Computed values

| Crystal | Space group | Case | Functional | Remark | Result |
|---|---|---|---|---|---|
| tetragonal ordered Mn₃Si₀.₅Sn₀.₅C | P4/mmm | under biaxial strain of +2.4% in the (001) plane, other dimensions fixed | PET-OMat-S (machine-learned potential) | - | E_strain 12.56 meV/atom; average in-plane normal stress (+ tensile, − compressive) 6.317 GPa |
| tetragonal ordered PbS₀.₅Se₀.₅ | P4/mmm | +3% strain applied along the [001] axis | TPSS | - | E_strain 9.001 meV/atom; uniaxial stress σ (positive in tension) 3.210 GPa |
| trigonal ordered Si₀.₅Ge₀.₅ | P3̄m1 | (0001) biaxial strain, ε = -2.4% | Tersoff (force field) | - | E_strain 15.90 meV/atom; average in-plane normal stress (+ tensile, − compressive) -5.136 GPa |
| CeZn5 | P6/mmm | -1.2% biaxial strain in the (11-20) plane | PET-OMat-S (machine-learned potential) | - | E_strain 2.158 meV/atom; average in-plane normal stress (+ tensile, − compressive) -1.668 GPa |
| CoNiSi4 | R-3m | -2.4% biaxial strain in the (11-20) plane | GFN1-xTB (tight binding) | - | E_strain 9.514 meV/atom; average in-plane normal stress (+ tensile, − compressive) -4.686 GPa |
| LiCH3O3 | Pna21 | -1% biaxial strain in the (001) plane | PBE+D3(BJ) | - | E_strain 0.195 meV/atom; average in-plane normal stress (+ tensile, − compressive) -0.322 GPa |
| In3GaTeSe3 | P3m1 | -1.2% biaxial strain in the (0001) plane | PET-OMat-S+D3(BJ) (machine-learned potential) | - | E_strain 2.083 meV/atom; average in-plane normal stress (+ tensile, − compressive) -0.966 GPa |
| TaAsCl | - | sheet, +3.2% uniaxial strain along a shortest lattice vector, other dimensions held | GGA-PBE | doubtful | E_strain 2.006 meV/atom |
| orthorhombic TiMo | Cmmm | shear strain of +2.25% between the [100] and [010] directions | PET-OMAD-S (machine-learned potential) | - | E_strain 0.768 meV/atom; shear stress 0.737 GPa |
| cubic ordered Ti₀.₅Hf₀.₅O₂ | F4̄3m | (001) biaxial strain, ε = -0.5% | PBEsol+D3(BJ)+SOC | - | E_strain 0.236 meV/atom; average in-plane normal stress (+ tensile, − compressive) -0.277 GPa |
| Ga4PAsSb2 | Pm | -2.4% uniaxial strain along [100] | GGA-PBE | - | E_strain 3.035 meV/atom; uniaxial stress σ (positive in tension) -1.490 GPa |
| tetragonal LiBGeO₄ | I4̄ | shear strain of +4.5% between the [110] and [001] directions | MACE-MPA-0+D3(BJ) (machine-learned potential) | - | E_strain 4.617 meV/atom; shear stress 3.244 GPa |